DFT results

## YNbO₄ (C2/m)
TPSS results
remark: doubtful: it includes the strain energy of another functional's geometry
energy relative to the I41/a structure: 67.27 meV/atom